α-cristobalite SiO2(101) with a single-silanol density of 4.9 nm⁻², band of the rock of CH3 bonded to Si (mixed with the antisymmetric Si-C stretch of CH3 bonded to Si; the 2nd highest in wavenumber of 3 such; 2 modes per cell) at the reacting site after the step Hf-O-H* + SiMe3(NMe2) → Hf-O-SiMe3* + HNMe2 (earlier: HfCl4 binds at O-H and loses Cl as HCl, then H2O replaces the grafted group's Cl with OH, releasing HCl (three times)), cell area 1.6 nm²
functional: rev-vdW-DF2
remark: not checked against measurements; another conformer than in r2SCAN+rVV10; the product may have lower forms
integrated IR absorption intensity per cell, polarised along the surface normal: 19 km/mol